{"compound": "substrate-free HfO2 film 6 cation layers thick, cut parallel to the (110) plane of the tetragonal P42/nmc crystal", "system": "top and bottom surfaces each with 2 additional O bonded as peroxide per 26 Å² in-plane cell, indices in the 3.6 × 3.6 × 5.2 Å basis", "method": "PBEsol on r2SCAN+rVV10 geometries", "remark": "not checked against measurements; the bare film was held to its symmetry", "peroxide formation energy per added O, referenced to the clean slab and O2 (negative = exothermic) [eV]": -0.197}